Relaxed structures from a DFT study of these cases:
- an O vacancy with added H near the interface of amorphous La2O3 on amorphous SiO2
- an O vacancy near the interface of amorphous La2O3 on amorphous SiO2

They can include metastable forms and reference structures, such as a clean host or a free molecule. Learned potentials proposed many of the starting structures, and made any amorphous part.

A periodic cell (HLa36O123Si35, charge -1), relaxed in r2SCAN:
195
Lattice="11 0 0 0 11 0 0 0 26.0342" pbc="T T T"
Si 1.368 3.84 0.045
O 4.642 5.664 0.016
La 4.87 10.401 0.147
O 5.7 8.044 0.247
O 0.958 8.117 0.391
La 1.29 0.847 0.476
O 7.379 10.775 0.554
La 8.708 2.922 0.834
O 2.709 3.271 0.834
O 9.942 0.354 0.855
O 0.101 3.253 0.858
La 10.331 6.326 0.965
O 2.972 10.48 1.166
La 2.831 6.872 1.4
O 6.107 3.089 1.534
O 8.76 4.858 2.235
La 7.253 8.831 2.348
O 9.498 8.124 2.538
O 5.365 10.453 2.456
O 0.936 6.03 2.619
La 6.431 5.158 2.757
O 1.294 0.975 2.907
O 8.626 1.937 2.894
O 4.072 5.514 2.921
O 2.905 8.221 3.325
La 10.069 0.016 3.37
La 2.625 3.58 3.391
La 3.024 10.555 3.514
La 6.422 1.325 3.552
O 6.442 7.34 3.937
O 4.051 1.971 4.186
La 0.146 7.486 4.236
O 7.883 10.141 4.208
O 6.885 3.829 4.505
La 9.485 3.765 4.47
O 0.572 9.796 4.796
O 0.906 3.475 4.932
La 4.051 7.003 4.892
O 9.982 1.47 5.209
O 3.519 4.74 5.582
O 10.06 5.725 5.615
O 6.373 1.184 5.941
O 1.86 7.214 5.938
La 7.508 8.553 5.91
La 1.156 1.304 6.063
La 5.297 3.382 6.154
O 2.891 10.656 6.58
La 1.362 5.03 6.691
O 5.288 8.291 6.66
La 8.591 1.009 6.926
La 1.211 9.095 7.19
O 9.453 8.108 7.271
O 8.781 3.317 7.446
La 5.069 10.672 7.587
O 10.767 0.049 7.688
O 7.415 10.093 7.701
O 1.416 2.822 7.826
O 6.234 5.093 7.88
La 8.804 5.896 7.949
O 4.997 2.088 8.261
O 10.935 5.425 8.621
La 4.614 6.951 8.676
O 2.939 5.365 8.841
O 2.434 8.194 8.994
La 6.965 3.178 9.163
La 9.268 9.456 9.248
La 10.541 3.015 9.321
La 3.166 3.05 9.389
O 4.945 9.329 9.701
O 8.754 1.445 9.76
O 8.704 4.452 10.072
O 8.229 7.431 10.111
La 1.232 6.371 10.267
O 0.21 8.821 10.601
O 2.552 1.185 10.787
O 1.196 3.809 10.776
La 2.726 9.839 10.814
O 6.465 2.434 11.407
La 6.398 8.843 11.428
O 8.459 10.002 11.473
O 4.087 3.816 11.613
H 3.061 7.48 11.624
La 8.187 5.633 11.872
La 8.491 1.25 12.043
Si 5.419 3.209 12.347
O 4.864 10.507 12.406
La 2.008 2.626 12.546
O 10.841 6.403 12.553
La 10.28 8.884 12.696
O 10.961 1.547 12.86
La 4.281 5.981 12.958
O 1.622 9.805 13.044
O 8.839 3.524 13.104
O 6.08 4.495 13.07
O 4.718 2.094 13.349
O 1.981 5.022 13.39
O 8.32 7.628 13.406
Si 4.8 0.484 13.659
O 5.786 7.66 13.739
Si 0.598 5.733 13.822
O 9.484 10.823 14.006
Si 10.58 0.94 14.332
O 3.4 0.284 14.473
Si 7.183 7.756 14.546
Si 2.079 10.337 14.481
O 6.135 0.35 14.606
Si 9.394 3.64 14.599
O 10.611 4.734 14.655
O 0.964 6.962 14.905
O 0.905 0.311 15.091
O 9.972 2.218 15.177
O 2.446 9.061 15.436
O 7.353 9.145 15.374
O 3.536 6.526 15.469
O 8.189 4.105 15.615
O 7.398 6.625 15.703
Si 2.206 7.509 15.769
Si 6.716 10.521 15.87
O 5.589 4.839 16.15
Si 7.207 5.163 16.326
Si 4.206 5.517 16.613
O 7.82 0.371 16.703
O 3.07 4.408 16.947
O 5.46 10.227 16.865
O 2.072 7.428 17.391
O 0.978 2.93 17.726
O 7.566 5.147 17.93
O 4.463 6.46 17.903
Si 8.301 1.149 18.022
O 9.91 1.353 18.073
O 7.563 2.583 18.155
Si 2.38 3.594 18.164
Si 3.317 7.489 18.444
Si 5.205 9.917 18.419
O 3.432 2.444 18.584
O 3.923 8.961 18.576
Si 10.754 2.571 18.731
O 9.75 3.842 18.885
Si 8.124 3.938 18.854
O 6.543 9.209 19.046
O 4.866 0.296 19.204
O 7.915 0.376 19.383
O 1.974 4.564 19.408
Si 3.784 1.36 19.731
O 2.841 6.977 19.874
Si 7.611 9.945 20.028
O 2.443 0.579 20.196
O 0.358 2.179 20.196
O 9.04 9.208 20.275
O 7.62 4.032 20.39
Si 2.518 5.555 20.562
Si 1.118 1.012 21.042
O 4.41 2.203 20.967
O 3.865 4.855 21.11
O 0.079 10.787 21.131
O 0.321 8.191 21.249
Si 10.267 9.413 21.343
O 6.807 10.154 21.408
O 1.494 5.925 21.77
Si 4.413 3.545 21.867
Si 7.473 3.778 21.978
Si 1.331 7.472 22.3
O 2.846 8.101 22.285
O 5.899 3.854 22.372
O 1.659 1.516 22.484
O 8.015 2.312 22.46
O 8.206 4.948 22.795
O 9.576 9.445 22.792
Si 6.312 10.06 22.915
O 4.764 9.649 23.13
O 3.514 3.301 23.19
Si 3.862 8.345 23.502
O 6.401 0.513 23.617
O 7.19 8.963 23.708
Si 2.47 2.146 23.752
O 4.861 7.127 23.838
O 0.827 7.725 23.807
Si 7.587 1.62 23.883
O 9.049 7.093 23.946
Si 8.775 8.666 23.94
Si 8.362 5.642 24.252
O 8.824 0.813 24.577
O 1.366 2.935 24.657
O 3.371 1.271 24.765
O 0.937 10.279 24.791
O 7.028 2.702 24.904
O 6.92 5.974 24.942
O 3.043 8.652 24.881
Si 1.332 8.77 25.016
O 9.23 4.859 25.314
Si 5.547 6.765 25.294
O 9.16 9.252 25.394
La 4.874 3.364 25.74
O 1.403 5.414 25.902
Si 8.827 10.785 25.89

A periodic cell (HLa36O123Si35, charge +3), relaxed in r2SCAN:
195
Lattice="11 0 0 0 11 0 0 0 26.0342" pbc="T T T"
O 4.737 5.825 0.267
O 0.951 8.221 0.343
O 5.831 8.184 0.275
La 1.379 0.897 0.353
O 7.466 10.912 0.608
La 8.79 3.016 0.734
O 2.796 3.398 0.683
O 10.026 0.483 0.808
La 10.334 6.474 0.843
O 0.215 3.392 0.927
O 3.051 10.496 1.034
La 2.806 7.111 1.347
O 6.036 3.23 1.491
O 8.74 4.983 2.175
La 7.33 9.019 2.385
O 5.401 10.645 2.421
O 0.942 6.127 2.529
O 9.56 8.29 2.523
La 6.324 5.321 2.638
O 1.391 1.081 2.911
O 8.637 2.083 2.873
La 2.33 3.945 3.054
O 3.973 5.65 3.166
La 10.174 0.137 3.268
La 6.466 1.577 3.295
O 2.722 8.372 3.324
La 3.166 10.625 3.37
O 6.378 7.51 3.898
La 0.17 7.597 4.201
La 9.437 4.067 4.269
O 8.05 10.294 4.332
O 6.859 3.957 4.407
O 3.531 2.642 4.578
O 0.892 4.112 4.93
La 4.103 7.301 4.912
O 0.324 9.845 4.935
O 10.26 1.792 5
O 9.391 6.24 5.515
La 1.471 1.787 5.599
O 6.236 1.32 5.671
La 7.668 8.376 5.928
O 3.092 10.755 5.896
La 5.254 3.473 6.064
O 1.77 7.463 6.097
La 8.539 0.956 6.299
O 4.025 5.521 6.486
O 5.49 8.213 6.742
La 1.674 5.261 6.907
La 1.464 9.578 7.034
La 5.03 10.763 7.304
O 8.847 3.019 7.534
O 7.451 10.404 7.612
O 1.735 2.865 7.675
La 8.839 5.6 7.826
O 10.702 0.232 7.851
O 6.41 4.838 8
O 8.637 7.871 8.041
O 5.052 2.053 8.235
La 4.997 6.532 8.454
O 0.003 5.234 8.552
O 3.283 9.712 8.691
La 10.7 2.554 9.015
La 7.134 2.85 9.203
O 2.95 5.55 9.194
La 9.262 9.855 9.203
La 3.265 2.967 9.443
O 8.933 1.335 10.078
O 8.535 4.576 10.137
La 0.971 5.896 10.532
H 3.288 7.051 10.478
O 0.156 8.877 10.549
O 1.069 3.623 10.717
O 2.464 1.265 10.833
La 2.394 9.947 10.825
O 5.942 6.712 11.098
O 3.019 7.486 11.307
O 8.357 9.803 11.442
O 6.495 2.456 11.512
O 4.075 3.79 11.631
La 6.335 8.779 11.887
La 7.993 5.317 12.124
La 8.499 1.16 12.272
O 4.724 10.494 12.271
Si 5.357 3.15 12.422
La 1.917 2.607 12.615
O 10.539 6.258 12.674
La 10.204 8.779 12.714
La 4.223 6.038 12.874
O 10.995 1.398 13.016
O 1.844 5.091 13.13
O 1.46 9.654 13.105
O 8.82 3.373 13.25
O 5.964 4.435 13.197
O 8.078 7.636 13.342
O 4.638 2.007 13.363
Si 4.7 0.386 13.611
Si 0.493 5.641 13.85
O 5.64 7.673 13.971
O 9.471 10.667 14.04
O 3.299 0.164 14.396
O 6.079 0.12 14.474
Si 10.585 0.754 14.469
Si 2.019 10.164 14.523
Si 9.426 3.475 14.743
O 10.724 4.478 14.689
Si 7.11 7.705 14.669
O 0.902 6.851 14.899
O 0.86 0.076 15.238
O 9.934 2.024 15.282
O 3.47 6.313 15.398
O 2.519 8.868 15.363
O 7.363 9.081 15.484
O 8.242 4.021 15.714
O 7.47 6.5 15.671
Si 2.192 7.344 15.753
Si 6.671 10.481 15.878
O 5.615 4.759 16.158
Si 7.217 5.08 16.388
O 7.741 0.447 16.615
Si 4.205 5.4 16.607
O 5.421 10.236 16.869
O 3.089 4.289 16.957
O 2.051 7.306 17.359
O 0.937 2.904 17.71
O 4.456 6.422 17.831
Si 8.247 1.139 17.994
O 9.856 1.339 18.047
O 7.556 5.133 17.974
O 7.513 2.568 18.207
Si 2.353 3.521 18.183
Si 3.307 7.434 18.404
Si 5.168 9.873 18.426
O 3.878 8.92 18.5
O 3.38 2.359 18.621
Si 10.72 2.535 18.724
O 9.72 3.805 18.923
Si 8.1 3.916 18.903
O 6.495 9.133 19.042
O 4.845 0.231 19.245
O 7.87 0.285 19.299
O 1.962 4.523 19.404
Si 3.766 1.298 19.774
O 2.847 6.945 19.845
Si 7.594 9.874 19.994
O 0.355 2.134 20.167
O 2.441 0.511 20.264
O 9.028 9.158 20.27
O 7.568 4.066 20.423
Si 2.526 5.525 20.535
Si 1.093 0.981 21.04
O 4.408 2.168 20.995
O 3.902 4.843 21.048
O 0.04 10.774 21.144
O 0.36 8.185 21.221
Si 10.268 9.376 21.319
O 6.815 10.124 21.392
Si 4.406 3.543 21.838
O 1.528 5.907 21.766
Si 7.441 3.821 22.002
Si 1.37 7.461 22.264
O 2.909 8.051 22.294
O 5.869 3.838 22.444
O 1.611 1.545 22.476
O 8.026 2.37 22.474
O 8.142 5.019 22.822
O 9.599 9.387 22.787
Si 6.343 10.05 22.898
O 3.463 3.376 23.157
O 4.802 9.635 23.187
Si 3.899 8.318 23.518
O 6.438 0.507 23.616
Si 2.439 2.204 23.695
O 7.213 8.973 23.734
O 0.847 7.757 23.771
Si 7.606 1.638 23.865
O 4.891 7.115 23.951
Si 8.797 8.695 23.971
O 9.053 7.12 24.118
Si 8.354 5.659 24.283
O 8.87 0.87 24.554
O 1.321 2.98 24.625
O 3.364 1.345 24.717
O 0.975 10.34 24.728
O 7.043 2.69 24.931
O 3.056 8.657 24.882
Si 1.35 8.825 24.938
O 6.924 5.929 25.057
O 9.278 4.85 25.288
Si 5.621 6.856 25.402
O 9.191 9.332 25.412
La 4.925 3.558 25.549
O 1.437 5.524 25.846
Si 8.89 10.874 25.876
Si 1.403 3.943 25.989
La 4.952 10.517 26.023

A periodic cell (HLa36O123Si35, charge +3), relaxed in r2SCAN:
195
Lattice="11 0 0 0 11 0 0 0 26.0342" pbc="T T T"
O 4.72 5.835 0.266
O 0.942 8.22 0.335
O 5.823 8.188 0.278
La 1.36 0.893 0.352
O 7.447 10.91 0.603
La 8.772 3.02 0.743
O 2.785 3.397 0.68
O 10.006 0.485 0.814
La 10.321 6.478 0.837
O 0.201 3.384 0.919
O 3.03 10.483 1.035
La 2.793 7.118 1.352
O 6.021 3.251 1.495
O 8.729 4.992 2.174
La 7.311 9.038 2.398
O 5.381 10.663 2.425
O 0.925 6.135 2.527
O 9.541 8.3 2.525
La 6.314 5.345 2.641
O 1.374 1.09 2.907
O 8.602 2.086 2.883
La 2.334 3.948 3.049
O 3.966 5.66 3.169
La 10.151 0.152 3.273
La 6.422 1.608 3.304
O 2.704 8.368 3.331
La 3.14 10.621 3.369
O 6.361 7.527 3.909
La 0.154 7.609 4.191
La 9.428 4.083 4.272
O 6.838 3.989 4.418
O 8.038 10.296 4.356
O 3.536 2.648 4.569
O 0.886 4.104 4.912
La 4.086 7.304 4.932
O 0.339 9.865 4.914
O 10.242 1.801 5.006
O 9.421 6.207 5.529
La 1.46 1.791 5.589
O 6.215 1.346 5.674
O 3.081 10.767 5.896
La 7.634 8.411 5.951
La 5.235 3.516 6.077
O 1.744 7.479 6.098
La 8.509 0.995 6.3
O 3.969 5.529 6.491
O 5.463 8.236 6.76
La 1.617 5.269 6.885
La 1.437 9.591 7.014
La 5.018 10.782 7.293
O 8.805 3.058 7.545
O 7.436 10.412 7.593
O 1.708 2.879 7.658
O 10.7 0.257 7.841
La 8.808 5.634 7.84
O 8.688 7.914 8.021
O 6.352 4.888 8.053
O 5.045 2.066 8.232
La 4.899 6.579 8.531
O 10.97 5.242 8.562
O 3.278 9.695 8.686
La 10.687 2.595 9.009
La 7.103 2.89 9.218
O 2.909 5.495 9.188
La 9.259 9.89 9.191
La 3.252 2.997 9.415
O 8.933 1.362 10.069
O 8.492 4.616 10.166
La 1.034 5.926 10.517
O 0.147 8.938 10.541
O 1.061 3.643 10.721
O 2.451 1.291 10.803
La 2.38 10.01 10.766
O 5.777 6.816 11.046
O 8.348 9.817 11.438
O 6.501 2.385 11.523
O 4.112 3.774 11.608
O 2.801 7.599 11.686
La 6.311 8.817 11.911
La 8.066 5.311 12.176
La 8.517 1.158 12.258
O 4.704 10.526 12.261
Si 5.383 3.129 12.415
H 2.31 8.017 12.422
La 1.922 2.619 12.605
O 10.565 6.263 12.678
La 10.189 8.792 12.697
La 4.243 6.018 12.819
O 0.038 1.354 13.018
O 1.86 5.061 13.139
O 1.482 9.602 13.113
O 8.879 3.365 13.249
O 6.022 4.418 13.158
O 8.088 7.636 13.335
O 4.64 2.024 13.385
Si 4.691 0.4 13.614
Si 0.519 5.637 13.851
O 5.653 7.649 13.961
O 9.467 10.665 14.041
O 3.284 0.174 14.391
O 6.068 0.101 14.469
Si 10.6 0.731 14.471
Si 2.033 10.14 14.528
O 10.741 4.492 14.709
Si 7.119 7.691 14.663
Si 9.462 3.466 14.753
O 0.941 6.855 14.884
O 0.854 0.019 15.246
O 9.977 2.016 15.282
O 3.5 6.293 15.389
O 2.572 8.854 15.359
O 7.361 9.068 15.48
O 8.259 4 15.706
O 7.491 6.481 15.654
Si 2.232 7.33 15.745
Si 6.673 10.472 15.874
O 5.636 4.739 16.151
Si 7.236 5.064 16.38
O 7.745 0.444 16.599
Si 4.225 5.38 16.599
O 5.43 10.231 16.873
O 3.106 4.271 16.953
O 2.074 7.288 17.349
O 0.948 2.889 17.703
O 4.475 6.401 17.827
Si 8.251 1.132 17.984
O 9.861 1.329 18.038
O 7.575 5.124 17.965
O 7.521 2.561 18.202
Si 2.362 3.508 18.178
Si 3.325 7.413 18.399
Si 5.175 9.861 18.428
O 3.889 8.902 18.494
O 3.385 2.347 18.625
Si 10.729 2.523 18.716
O 9.731 3.794 18.915
Si 8.112 3.908 18.9
O 6.499 9.12 19.048
O 4.845 0.216 19.249
O 7.87 0.273 19.283
O 1.962 4.515 19.393
Si 3.767 1.284 19.778
O 2.859 6.93 19.839
Si 7.597 9.869 19.992
O 0.359 2.122 20.16
O 2.442 0.496 20.265
O 9.03 9.153 20.27
O 7.581 4.062 20.419
Si 2.525 5.513 20.529
Si 1.094 0.972 21.04
O 4.409 2.152 21
O 3.895 4.824 21.045
O 0.039 10.768 21.149
O 0.359 8.178 21.216
Si 10.268 9.369 21.321
O 6.822 10.133 21.39
Si 4.406 3.529 21.838
O 1.526 5.901 21.757
Si 7.443 3.822 21.999
Si 1.369 7.454 22.258
O 2.907 8.046 22.286
O 5.87 3.835 22.433
O 1.613 1.54 22.474
O 8.027 2.374 22.479
O 8.133 5.025 22.82
O 9.598 9.377 22.788
Si 6.339 10.056 22.893
O 3.469 3.364 23.162
O 4.797 9.638 23.172
Si 3.895 8.322 23.51
O 6.429 0.513 23.612
Si 2.436 2.197 23.697
O 7.207 8.979 23.732
O 0.846 7.752 23.764
Si 7.597 1.642 23.867
O 4.888 7.122 23.95
Si 8.789 8.697 23.974
O 9.041 7.121 24.129
Si 8.34 5.659 24.286
O 8.858 0.872 24.557
O 1.317 2.978 24.62
O 3.354 1.335 24.723
O 0.962 10.338 24.722
O 7.031 2.692 24.933
O 3.05 8.666 24.872
Si 1.343 8.824 24.931
O 6.909 5.927 25.059
O 9.263 4.847 25.289
Si 5.61 6.862 25.404
O 9.182 9.335 25.412
La 4.915 3.569 25.552
O 1.422 5.521 25.848
Si 8.874 10.875 25.878
Si 1.39 3.94 25.986
La 4.934 10.521 26.024

A periodic cell (HLa36O123Si35, charge +3), relaxed in r2SCAN:
195
Lattice="11 0 0 0 11 0 0 0 26.0342" pbc="T T T"
La 4.967 10.511 0.001
La 1.381 0.892 0.344
O 4.708 5.835 0.264
O 0.939 8.228 0.338
O 5.815 8.18 0.306
O 7.463 10.882 0.624
La 8.786 3.024 0.746
O 2.787 3.393 0.685
O 10.02 0.485 0.809
La 10.323 6.481 0.826
O 0.201 3.385 0.917
O 3.056 10.469 1.031
La 2.799 7.145 1.357
O 6.014 3.289 1.499
O 8.746 4.981 2.187
O 0.938 6.141 2.528
O 9.526 8.249 2.502
La 7.314 9.048 2.479
O 5.395 10.682 2.461
La 6.324 5.387 2.623
O 1.374 1.061 2.88
O 8.586 2.063 2.888
La 2.364 3.986 3.05
La 10.168 0.151 3.249
O 3.987 5.681 3.174
La 6.394 1.67 3.292
O 2.72 8.365 3.344
La 3.132 10.61 3.363
O 6.345 7.547 4.001
La 0.109 7.551 4.193
La 9.419 4.065 4.292
O 6.846 4.026 4.387
O 8.083 10.199 4.447
O 3.581 2.664 4.566
O 0.913 4.123 4.911
O 0.353 9.829 4.859
O 10.294 1.797 4.958
La 4.064 7.309 4.981
La 1.497 1.839 5.581
O 9.419 6.182 5.556
O 6.288 1.373 5.668
O 3.061 10.799 5.9
La 5.285 3.59 6.075
O 1.709 7.472 6.119
La 7.561 8.396 6.056
La 8.646 0.942 6.322
O 3.989 5.522 6.478
La 1.641 5.249 6.933
O 5.33 8.273 6.916
La 1.346 9.61 6.922
La 5.125 10.943 7.132
O 8.838 3.05 7.485
O 7.428 10.435 7.623
O 10.607 0.11 7.742
O 1.611 2.825 7.694
La 8.847 5.62 7.873
O 6.4 4.848 8.06
O 8.65 7.9 8.073
H 3.893 8.902 8.089
O 5.026 2.066 8.17
O 0.013 5.293 8.626
La 4.914 6.441 8.697
O 3.371 9.508 8.651
La 10.629 2.732 9.133
O 2.949 5.297 9.091
La 7.125 2.805 9.177
La 9.279 9.854 9.242
La 3.196 2.844 9.435
O 8.935 1.302 10.069
O 8.621 4.412 10.11
La 1.203 5.965 10.576
O 0.215 8.831 10.606
O 1.122 3.607 10.745
O 2.464 1.118 10.859
O 6.119 6.672 10.992
La 2.436 9.739 10.972
O 3.135 7.423 11.283
O 6.503 2.425 11.48
O 8.382 9.792 11.484
O 4.085 3.764 11.557
La 6.36 8.741 11.857
La 8.026 5.289 12.078
La 8.504 1.153 12.284
O 4.761 10.465 12.293
Si 5.366 3.153 12.372
La 1.958 2.546 12.614
O 10.574 6.251 12.647
La 4.18 6.08 12.804
La 10.199 8.751 12.769
O 10.989 1.429 13.038
O 5.983 4.444 13.119
O 1.859 5.061 13.141
O 1.448 9.674 13.153
O 4.647 2.01 13.323
O 8.815 3.364 13.256
O 8.088 7.59 13.346
Si 4.724 0.393 13.608
Si 0.504 5.631 13.838
O 5.643 7.682 13.93
O 9.496 10.673 14.066
O 3.317 0.176 14.393
O 6.094 0.165 14.489
Si 10.591 0.779 14.491
Si 2.028 10.193 14.561
Si 9.419 3.487 14.749
O 10.709 4.501 14.694
Si 7.098 7.696 14.655
O 0.912 6.865 14.869
O 0.881 0.127 15.262
O 9.926 2.042 15.304
O 3.471 6.33 15.384
O 2.513 8.891 15.395
O 7.361 9.088 15.443
O 8.231 4.04 15.71
O 7.429 6.519 15.697
Si 2.192 7.353 15.745
Si 6.681 10.483 15.873
O 5.6 4.747 16.147
Si 7.196 5.084 16.389
O 7.756 0.427 16.628
Si 4.192 5.401 16.585
O 3.069 4.294 16.935
O 5.429 10.227 16.86
O 2.043 7.296 17.352
O 0.928 2.905 17.713
O 4.447 6.411 17.821
Si 8.248 1.133 18.004
O 7.533 5.126 17.978
O 9.855 1.334 18.065
O 7.51 2.562 18.204
Si 2.347 3.525 18.169
Si 3.302 7.428 18.392
Si 5.165 9.87 18.416
O 3.876 8.914 18.483
O 3.377 2.364 18.604
Si 10.713 2.54 18.73
O 9.709 3.808 18.921
Si 8.089 3.912 18.901
O 6.489 9.134 19.044
O 4.832 0.229 19.231
O 7.861 0.289 19.314
O 1.964 4.526 19.394
Si 3.757 1.301 19.758
O 2.847 6.948 19.839
Si 7.586 9.873 19.996
O 0.347 2.146 20.176
O 2.429 0.518 20.251
O 9.023 9.157 20.265
O 7.561 4.056 20.425
Si 2.525 5.528 20.527
Si 1.085 0.985 21.037
O 4.398 2.17 20.981
O 3.899 4.846 21.046
O 0.032 10.777 21.142
O 0.358 8.189 21.217
Si 10.262 9.377 21.314
O 6.811 10.116 21.398
Si 4.397 3.541 21.829
O 1.524 5.909 21.757
Si 7.431 3.821 22.005
Si 1.366 7.461 22.258
O 2.906 8.05 22.292
O 5.858 3.828 22.445
O 1.609 1.537 22.476
O 8.023 2.379 22.495
O 8.115 5.03 22.824
O 9.588 9.381 22.78
Si 6.336 10.056 22.903
O 3.455 3.375 23.15
O 4.794 9.642 23.191
Si 3.894 8.322 23.518
O 6.425 0.515 23.616
Si 2.435 2.202 23.692
O 0.84 7.755 23.765
O 7.206 8.99 23.754
Si 7.593 1.642 23.878
O 4.897 7.129 23.955
Si 8.791 8.7 23.973
O 9.036 7.122 24.125
Si 8.333 5.662 24.287
O 8.851 0.869 24.568
O 1.318 2.98 24.623
O 3.362 1.349 24.718
O 0.975 10.341 24.717
O 3.047 8.652 24.88
Si 1.343 8.824 24.93
O 7.026 2.684 24.953
O 6.909 5.931 25.076
O 9.259 4.847 25.286
Si 5.607 6.865 25.413
O 9.205 9.333 25.407
La 4.908 3.576 25.539
O 1.431 5.522 25.854
Si 8.883 10.865 25.884
Si 1.393 3.941 25.989

A periodic cell (HLa36O123Si35, charge +3), relaxed in r2SCAN:
195
Lattice="11 0 0 0 11 0 0 0 26.0342" pbc="T T T"
La 4.904 10.489 0.009
La 1.313 0.861 0.324
O 4.736 5.804 0.321
O 5.855 8.156 0.306
O 0.953 8.169 0.385
O 2.765 3.461 0.618
O 7.417 10.847 0.602
La 8.723 2.962 0.728
O 9.979 0.44 0.816
La 10.25 6.472 0.823
O 0.174 3.272 0.891
O 3.012 10.534 1.049
La 2.717 6.902 1.406
O 5.976 3.209 1.501
O 8.689 4.99 2.13
La 7.222 9.009 2.428
O 0.797 6.081 2.533
O 5.354 10.595 2.46
O 9.509 8.421 2.614
La 6.315 5.285 2.687
O 8.559 2.047 2.841
O 1.372 1.111 2.916
La 2.51 3.574 3.016
La 10.052 0.092 3.26
O 3.959 5.514 3.287
O 2.667 8.256 3.333
La 6.311 1.574 3.376
La 3.083 10.579 3.387
O 6.318 7.487 3.972
La 9.557 3.972 4.133
La 0.193 7.651 4.141
O 3.961 2.346 4.235
O 7.938 10.332 4.396
O 6.912 4.008 4.487
O 1.04 3.754 4.795
O 0.422 9.951 4.881
O 10.129 1.727 5.017
La 4.004 7.189 4.968
O 10.012 5.81 5.587
La 1.284 1.572 5.681
O 6.207 1.367 5.803
O 3.045 10.752 5.906
La 7.451 8.537 6.007
La 5.235 3.525 6.082
O 1.744 7.438 6.057
La 8.434 1 6.376
La 1.322 5.169 6.625
O 3.779 5.394 6.685
O 5.316 8.214 6.801
La 1.413 9.49 7.045
La 4.898 10.837 7.346
O 1.559 2.845 7.64
O 8.735 3.039 7.566
O 7.335 10.334 7.645
La 8.779 5.569 7.734
O 10.657 0.228 7.832
O 8.816 7.909 7.791
O 6.355 4.919 7.959
O 4.943 2.139 8.253
O 10.946 5.172 8.485
La 4.826 6.569 8.548
O 3.162 9.75 8.597
La 10.554 2.578 9.083
La 7.02 2.95 9.246
La 9.256 9.815 9.152
La 3.114 3.042 9.397
O 2.986 5.799 9.873
O 8.732 1.33 10.057
O 8.629 4.602 10.064
La 0.717 5.926 10.466
O 0.172 8.65 10.468
O 0.994 3.603 10.67
O 2.536 1.272 10.823
La 2.372 9.91 10.767
O 6.064 6.588 10.875
O 8.421 9.742 11.37
O 3.972 8.412 11.517
O 6.57 2.828 11.609
O 4.027 3.74 11.552
La 6.247 8.782 11.718
La 7.897 5.257 12.078
La 4.007 6.164 12.184
La 8.286 1.087 12.266
O 5.812 0.037 12.381
Si 5.308 3.353 12.479
La 1.895 2.63 12.565
O 10.419 6.288 12.688
La 10.135 8.759 12.675
O 10.941 1.434 12.838
O 1.772 5.208 12.943
O 1.39 9.568 12.995
O 5.742 4.743 13.172
O 8.774 3.339 13.254
O 7.889 7.599 13.3
O 4.683 2.21 13.486
Si 5.006 0.613 13.645
Si 0.468 5.683 13.787
O 3.528 10.947 13.868
O 9.584 10.649 14.031
O 5.545 7.801 14.106
Si 10.674 0.798 14.321
Si 2.146 10.157 14.277
O 10.782 4.461 14.608
Si 9.461 3.475 14.701
Si 7.119 7.769 14.705
H 4.823 8.047 14.702
O 0.919 6.875 14.848
O 1.119 0.259 14.95
O 6.049 0.484 14.885
O 10.024 2.028 15.216
O 2.625 8.888 15.194
O 3.505 6.35 15.344
O 7.364 9.209 15.374
O 8.32 4.115 15.69
Si 2.232 7.381 15.665
O 7.438 6.604 15.754
Si 6.691 10.533 16.024
O 5.663 4.777 16.173
Si 7.256 5.119 16.398
Si 4.225 5.418 16.541
O 7.816 0.325 16.843
O 3.11 4.304 16.918
O 5.441 10.078 16.934
O 2.082 7.436 17.273
O 0.977 2.884 17.709
O 4.441 6.445 17.78
O 7.611 5.137 17.982
Si 8.314 1.127 18.147
O 9.917 1.327 18.13
Si 2.406 3.501 18.142
O 7.578 2.565 18.241
Si 3.294 7.443 18.377
O 3.438 2.328 18.547
Si 5.203 9.831 18.513
O 3.91 8.894 18.635
Si 10.78 2.548 18.757
O 9.777 3.821 18.938
Si 8.156 3.926 18.917
O 6.571 9.15 19.094
O 4.894 0.229 19.266
O 2.018 4.456 19.401
O 7.935 0.343 19.498
Si 3.791 1.3 19.744
O 2.767 6.909 19.78
Si 7.639 9.881 20.078
O 2.463 0.511 20.226
O 0.401 2.151 20.206
O 9.065 9.143 20.317
O 7.612 4.063 20.434
Si 2.524 5.503 20.517
Si 1.13 0.966 21.042
O 4.392 2.201 20.961
O 3.918 4.881 21.062
O 0.074 10.761 21.163
O 0.39 8.17 21.26
Si 10.305 9.364 21.362
O 6.815 10.066 21.453
Si 4.404 3.558 21.828
O 1.519 5.865 21.75
Si 7.448 3.792 22.005
Si 1.381 7.408 22.289
O 2.93 7.974 22.321
O 5.873 3.822 22.431
O 1.665 1.493 22.481
O 8.011 2.331 22.478
O 8.14 4.986 22.835
O 9.621 9.359 22.826
Si 6.332 10.008 22.95
O 3.465 3.375 23.15
O 4.795 9.584 23.236
O 6.403 0.479 23.637
Si 3.902 8.257 23.557
Si 2.45 2.197 23.698
O 0.865 7.688 23.802
O 7.22 8.945 23.78
Si 7.585 1.598 23.867
O 4.899 7.062 23.994
Si 8.804 8.658 23.995
O 9.046 7.079 24.137
Si 8.343 5.617 24.298
O 8.834 0.811 24.562
O 1.294 2.957 24.592
O 3.367 1.354 24.738
O 0.972 10.267 24.737
O 7.03 2.662 24.925
O 3.06 8.601 24.921
Si 1.357 8.757 24.976
O 6.918 5.882 25.086
O 9.271 4.802 25.292
O 9.195 9.278 25.444
La 4.923 3.548 25.539
Si 5.626 6.825 25.45
O 1.285 5.494 25.834
Si 8.847 10.817 25.89
Si 1.321 3.912 25.963
